Simulation summary

We ran HSE06 on Cr2AsP3 (space group Pm) and found that its computed minimum direct band gap is 0.54 eV.

When tungstia (space group P63, No. 173) is calculated with r2SCAN+D4, the calculated density is 8.09 g/cm³ and the ΔE vs. competing phases is 57 meV/atom. Experiment gives WO3 (P21/c) a density of 7.16 g/cm³.

When CsCuCrF6 (space group Imma, No. 74) is calculated with r2SCAN+U, the current spin polarization P (maximized over direction) is 0.0 %, the largest altermagnetic splitting between spin-up and spin-down bands is 0.00 eV and the average AM spin splitting is 0.000 eV.

We ran r2SCAN+U+rVV10 on dirubidium manganese tetrachloride (space group I4/mmm, No. 139) and found that its max. atomic moment is 4.44 μB, its magnetization is 0.00 T and its min(E_non-FM) − EFM is -33.9 meV per magnetic atom. Experiment gives Rb2MnCl4 (I4/mmm) an ordered moment of 4.4 μB (tetragonal, for Mn, 4.2 K).